First-principles data

gaseous NbF5(NMe3), name: pentafluoro(trimethylamine)niobium / G0W0@ωB97X-D3(BJ)//ωB97X-D3(BJ) (remark: not checked against measurements) / electron binding energy of occupied level 19, numbered downward from the highest with degenerate levels taken together 30.0 eV / electron binding energy of occupied level 20, numbered downward from the highest with degenerate levels taken together 35.1 eV / electron binding energy of occupied level 21, numbered downward from the highest with degenerate levels taken together 36.1 eV
amorphous GaF3 (a-GaF3), ligand transfer F* + SiCl2(CH3)2 → Cl* + SiFCl(CH3)2, which hands Cl to a top Ga atom (originally bonded to 5 F), 1.39 nm² supercell / HSE06-D3(BJ)//r2SCAN+rVV10 (remark: r2SCAN+rVV10 missed its lab check on barriers; a more strongly bound state lies off this path; one site of one small amorphous model) / maximum energy climb along the path through desorption, from any state to a later one 0.36 eV
AlH(CH3) adsorbed on Al-terminated RuAl(100) precovered with 1.9 tmm per nm², 1.07 nm² cell, tmm: trimethylenemethane / RPBE//rev-vdW-DF2 (remark: the same calculation in rev-vdW-DF2 missed its lab check on clean surfaces) / E_form (ref. Al(s), CH4(g)) 0.76 eV / change in E_ads with respect to the pristine surface (positive = less strongly bound) 0.22 eV
Si(001) 2x1 (rest of the surface covered with H), reaction GeCl3* + H* → GeCl2* + HCl(g) (elimination from an adsorbed fragment; the group's Cl leaves with the other site's H) at neighbouring atoms of two dimers in one row (Ge-GeCl3 and Ge-H), cell area 2.36 nm² / transition-state theory on r2SCAN+rVV10 (remark: not checked against measurements; the products lie above the transition state) / decimal log of the per-second rate constant for surmounting the reaction barrier at 400 °C -1.6 / decimal log of the per-second rate constant for surmounting the reaction barrier at 600 °C 2.0 / decimal log of the per-second rate constant for surmounting the reaction barrier at 800 °C 4.3 / decimal log of the per-second rate constant for surmounting the reaction barrier at 1000 °C 5.9